DFT results

Within harmonic transition-state theory on optB88-vdW//rev-vdW-DF2, the reaction Ru(Me-amd)2(CO)2* → Ru(Me-amd)(CO)2* + Me-amd* on Ru(10-15) precovered with 1.8 Me-amd per nm² (1.69 nm² cell, Me-amd: N,N'-dimethylacetamidinate) (remark: the same calculation in rev-vdW-DF2 missed its lab check on clean surfaces' barriers; the barrier may be far too high, as the path may not begin at the reactant's lowest pose; may be too fast, as any rise to the separated fragments isn't counted) is found to have a log10 of the forward rate constant in s⁻¹ (200 °C) of 10.1, a log10 of the forward rate constant in s⁻¹ (300 °C) of 10.8, a log10 of the forward rate constant in s⁻¹ (400 °C) of 11.3 and a log10 of the reaction probability per collision from the gas (300 °C, if the layer doesn't block it) of 0.0.
H2* → 2 H* on MeCp-precovered Rh(211) (2.2 MeCp nm⁻²) (1.78 nm² cell) was studied in harmonic transition-state theory on rev-vdW-DF2 (remark: this method missed its lab check on clean surfaces' barriers; an adsorbed state may be short-lived; it may split as it lands; no saddle, as the path falls straight to the products), where its log10 of the forward rate constant in s⁻¹ (200 °C) equals 12.4, its log10 of the forward rate constant in s⁻¹ (300 °C) equals 12.5 and its log10 of the forward rate constant in s⁻¹ (400 °C) equals 12.5.
Within harmonic transition-state theory on optB88-vdW//rev-vdW-DF2, the reaction Ir(CH2CHCH2)3* → Ir(CH2CHCH2)2(CH2CCH2)* + H* on Ir(111) precovered with 5.6 CO per nm² (1.61 nm² cell) (remark: the same calculation in rev-vdW-DF2 missed its lab check on clean surfaces' barriers; the barrier may be too low, as DFT didn't follow the whole path; may be too fast, as any rise to the separated fragments isn't counted) is found to have a log10 of the forward rate constant in s⁻¹ (200 °C) of 7.5, a log10 of the forward rate constant in s⁻¹ (300 °C) of 8.5 and a log10 of the forward rate constant in s⁻¹ (400 °C) of 9.2.
Within harmonic transition-state theory on optB88-vdW//rev-vdW-DF2, the reaction BH3* → BH2* + H* on Mo(321) precovered with 16.2 B per nm² (1.11 nm² cell) (remark: the same calculation in rev-vdW-DF2 missed its lab check on clean surfaces' barriers; the barrier may be too high, as the path starts above the reactants' lowest state; the surface itself rearranges; the layer rearranges into a higher form than its reference, and a lower one may exist; the search may have missed a lower arrangement of the layer) is found to have a log10 of the forward rate constant in s⁻¹ (200 °C) of 6.6, a log10 of the forward rate constant in s⁻¹ (300 °C) of 7.8, a log10 of the forward rate constant in s⁻¹ (400 °C) of 8.6, a log10 of the backward rate constant in s⁻¹ (300 °C, per site at unit coverages) of 7.5 and a log10 of the reaction probability per collision from the gas (300 °C) of 0.0.